Simulation summary

* MnCd2Bi3S6 in C2/m: DFT (PBEsol) (remark: not the ground state) mean distance from the Cd site to its 6 nearest neighbours 2.622 Å
* Cd3Ge5Se2Te6 in Cm: DFT (PBEsol) mean distance from the Cd site to its 6 nearest neighbours 2.968 Å
* Cd2HgO3 in C2/m: r2SCAN meta-GGA mean distance from the Cd site to its 6 nearest neighbours 2.373 Å
* Cd4SnSTe2Se2 in C2/m: r2SCAN meta-GGA mean distance from the Cd site to its 6 nearest neighbours 2.935 Å